First-principles data

1. V₄CrFe₃ (P4/mmm, no. 123): PET-OMat-S (machine-learned potential) elastic stiffness constant C44 70.84 GPa, ν_VRH 0.338, longitudinal wave velocity of the polycrystalline aggregate 6.414 km s⁻¹, transverse elastic wave velocity in the polycrystal 3.173 km s⁻¹, Debye temperature (elastic) 463.4 K
2. TlGa₂ (I4/mmm, no. 139): HSE06 (remark: doubtful: it relaxed to a cell whose proportions differ from the given one's by over 8%) elastic stiffness constant C44 4.50 GPa
3. Zr₂CoAu₃ (P4mm, no. 99): MACE-MPA-0 (machine-learned potential) elastic stiffness constant C44 52.07 GPa, ν_VRH 0.375
4. MoMnPt₄Al₂ (P4mm, no. 99): PET-OMat-S (machine-learned potential) elastic stiffness constant C44 68.65 GPa, frequency of the highest optical mode at Γ in the computed cell 287.5 cm^-1, ν_VRH 0.352, longitudinal wave velocity of the polycrystalline aggregate 4.409 km s⁻¹, transverse elastic wave velocity in the polycrystal 2.106 km s⁻¹, Debye temperature (elastic) 286.2 K
5. ZnY2Pd3 (P4/mmm): PET-OMat-S (machine-learned potential) elastic stiffness constant C44 32.27 GPa, ν_VRH 0.355, longitudinal wave velocity of the polycrystalline aggregate 4.085 km s⁻¹, transverse elastic wave velocity in the polycrystal 1.937 km s⁻¹, Debye temperature (elastic) 241.8 K
6. ScPt₂Hg (P4/mmm, no. 123): PBEsol (remark: doubtful: differences from other cells or methods may come from unequal k-meshes, smearings or other settings) elastic stiffness constant C44 43.59 GPa
7. SrPt₂O₆ (P-31m, no. 162): PET-OMat-S (machine-learned potential) elastic stiffness constant C44 35.13 GPa, ν_VRH 0.331, longitudinal wave velocity of the polycrystalline aggregate 4.316 km s⁻¹, transverse elastic wave velocity in the polycrystal 2.170 km s⁻¹, Debye temperature (elastic) 296.3 K
8. FeCo₂PdN (P4/mmm, no. 123): PET-OMat-S (machine-learned potential) elastic stiffness constant C44 67.15 GPa, ν_VRH 0.318, longitudinal wave velocity of the polycrystalline aggregate 5.926 km s⁻¹, transverse elastic wave velocity in the polycrystal 3.062 km s⁻¹, Debye temperature (elastic) 457.1 K